cubic In₂O₃, substitutional Rh on the In site (Rh_{In}), charge +2, spin 1, on the In site with 6 O at a mean 2.18 Å, about Ci symmetry, nucleus: In with 6 O at 2.12 to 2.28 Å, 3.35 Å from the atom with the most spin, mean of 2 alike
functional: r2SCAN on HSE06 geometries
quadrupole coupling eQVzz/h of ¹¹⁵In: 148 MHz
net spin on the atom (in its Voronoi cell): -0.001 electrons